First-principles data

According to DD-r2SCANH with spin-orbit coupling, TaSbO₅ (space group P-1) has an excess of the smallest direct bandgap over the fundamental bandgap at the DD-r2SCANH level of 0.15 eV. At the DD-r2SCANH with spin-orbit coupling level, ZrAs₂O₇ (space group P2₁/c) shows an excess of the smallest direct bandgap over the fundamental bandgap at the DD-r2SCANH level of 0.02 eV. According to DD-r2SCANH with spin-orbit coupling, InO(OH) (space group Pmn2₁) has an excess of the smallest direct bandgap over the fundamental bandgap at the DD-r2SCANH level of 0.00 eV. According to DD-r2SCANH with spin-orbit coupling, NaMoO₂(PO₄) (space group Fddd) has an excess of the smallest direct bandgap over the fundamental bandgap at the DD-r2SCANH level of 0.00 eV.